- amorphous SiO2 with 4.1 OH/nm², MoO2Cl2 adsorbed on a full inhibitor layer of butanoic acid (bound by nPrCOOH + OH* → C4H7O2* + H2O; 3.4 per nm²), cell footprint 1.45 nm², gas pressure set to 10 Pa: transition-state theory on r2SCAN+rVV10 (remark: not checked against measurements; one patch of a glass that a learned potential made; the slab has a lower form; with estimated vibrations) log10 θ_eq of the intact molecule at 400 °C, neglecting reactions -8.0
- a-Si3N4 surface bearing 4.3 NH2 groups and 4.3 NH groups per nm², bis(ethylcyclopentadienyl)ruthenium adsorbed on a full inhibitor layer of CF3COOH (bound by CF3COOH + NH2* → C2O2F3* + NH3; 3.4 per nm²), cell footprint 1.16 nm², gas pressure set to 10 Pa: transition-state theory on ωB97M-V//r2SCAN+rVV10 (remark: not checked against measurements; one patch of a glass that a learned potential made; the slab has a lower form; with estimated vibrations) log10 θ_eq of the intact molecule at 250 °C, neglecting reactions -7.2
- amorphous HfO2 with 6.7 OH/nm², MoO2Cl2 adsorbed on a full inhibitor layer of aniline (bound by aniline + OH* → C6H6N* + H2O; 4.2 per nm²), less one molecule per cell,, cell footprint 1.19 nm², gas pressure set to 10 Pa: transition-state theory on rev-vdW-DF2//r2SCAN+rVV10 (remark: not checked against measurements; one patch of a glass that a learned potential made; the adsorbed precursor has a lower state, perhaps behind a barrier; with estimated vibrations) log10 θ_eq of the intact molecule at 400 °C, neglecting reactions -7.7
- bare W(110) surface, HfCl4 adsorbed on a full inhibitor layer of iodoethane (bound by EtI → C2H4* + I* + ½ H2; 2.7 per nm²), cell footprint 1.48 nm², gas pressure set to 10 Pa: transition-state theory on rev-vdW-DF2//r2SCAN+rVV10 (remark: not checked against measurements; with estimated vibrations) log10 θ_eq of the intact molecule at 250 °C, neglecting reactions -9.1
- bare Ru(0001) surface, (2,4-dimethylpentadienyl)(ethylcyclopentadienyl)ruthenium adsorbed on a full inhibitor layer of (dimethylamino)trimethylsilane (bound by SiMe3(NMe2) → SiC5H14N* + ½ H2; 1.9 per nm²), less one molecule per cell,, cell footprint 1.57 nm², gas pressure set to 10 Pa: transition-state theory on rev-vdW-DF2//r2SCAN+rVV10 (remark: not checked against measurements; with estimated vibrations) log10 θ_eq of the intact molecule at 250 °C, neglecting reactions -5.3
- amorphous Al2O3 with 7.2 OH/nm², MoOCl4 adsorbed on a full inhibitor layer of ethanol (bound by EtOH + OH* → C2H5O* + H2O; 5.4 per nm²), cell footprint 1.11 nm², gas pressure set to 10 Pa: transition-state theory on HSE06-D3(BJ)//r2SCAN+rVV10 (remark: not checked against measurements; one patch of a glass that a learned potential made; the slab has a lower form; with estimated vibrations) log10 θ_eq of the intact molecule at 400 °C, neglecting reactions -9.6